DFT results

## TiSi2 (space group Fddd), Sn migration by the vacancy mechanism, on Si's site, paired with a vacancy of Si, axes a < b < c
RPBE on r2SCAN geometries results
remark: the same calculation in r2SCAN missed its lab check
activation energy of diffusion at a fixed vacancy concentration: 0.47 eV

## Al3Sc (space group Pm-3m), Ir migration by the vacancy mechanism, on Al's site, paired with a vacancy of Al
optB86b-vdW on r2SCAN geometries results
remark: the same calculation in r2SCAN missed its lab check
activation energy of diffusion at a fixed vacancy concentration: 1.90 eV

## WC (space group No. 187), Li diffusing by the vacancy mechanism, on the W sublattice, in a pair with one W vacancy
PBEsol on r2SCAN geometries results
remark: the same calculation in r2SCAN missed its lab check
activation energy of diffusion at a fixed vacancy concentration: 2.55 eV

## TiN (space group No. 225), Al diffusing by the vacancy mechanism, on the Ti sublattice, in a pair with one Ti vacancy
PBEsol on r2SCAN geometries results
remark: the same calculation in r2SCAN missed its lab check
activation energy of diffusion at a fixed vacancy concentration: 3.82 eV

## TaSi2 (space group P6222), Pt migration by the vacancy mechanism, on Ta's site, paired with a vacancy of Ta
optB86b-vdW on r2SCAN geometries results
remark: the same calculation in r2SCAN missed its lab check; an upper bound
activation energy of diffusion at a fixed vacancy concentration: 5.16 eV

## AlNi (space group No. 221), Li diffusing by the vacancy mechanism, on the Al sublattice, in a pair with one Al vacancy
RPBE on r2SCAN geometries results
remark: the same calculation in r2SCAN missed its lab check; an upper bound
activation energy of diffusion at a fixed vacancy concentration: 1.79 eV

## Al<sub>2</sub>Cu (space group No. 140), Ta diffusing by the vacancy mechanism, on the Al sublattice, in a pair with one Al vacancy
RPBE on r2SCAN geometries results
remark: the same calculation in r2SCAN missed its lab check
activation energy of diffusion at a fixed vacancy concentration: 0.74 eV

## Al<sub>3</sub>Ti (space group No. 139), Zr diffusing by the vacancy mechanism, on the Al sublattice, in a pair with one Al vacancy
optB86b-vdW on r2SCAN geometries results
remark: the same calculation in r2SCAN missed its lab check; an upper bound
activation energy of diffusion at a fixed vacancy concentration: 0.93 eV

## MoSi<sub>2</sub> (space group No. 139), Pt diffusing by the vacancy mechanism, on the Mo sublattice, in a pair with one Mo vacancy
RPBE on r2SCAN geometries results
remark: the same calculation in r2SCAN missed its lab check; may not be converged with the cell's size; an upper bound
activation energy of diffusion at a fixed vacancy concentration: 5.49 eV

## RuAl (space group Pm-3m), Li migration by the vacancy mechanism, on Ru's site, paired with a vacancy of Ru
PBEsol on r2SCAN geometries results
remark: the same calculation in r2SCAN missed its lab check; an upper bound
activation energy of diffusion at a fixed vacancy concentration: 2.18 eV

## TiB2 (space group P6/mmm), W migration by the vacancy mechanism, on Ti's site, paired with a vacancy of Ti
PBEsol on r2SCAN geometries results
remark: the same calculation in r2SCAN missed its lab check; may not be converged with the cell's size
activation energy of diffusion at a fixed vacancy concentration: 7.40 eV

## ZrN (space group Fm-3m), Mo migration by the vacancy mechanism, on Zr's site, paired with a vacancy of Zr
optB86b-vdW on r2SCAN geometries results
remark: the same calculation in r2SCAN missed its lab check
activation energy of diffusion at a fixed vacancy concentration: 3.84 eV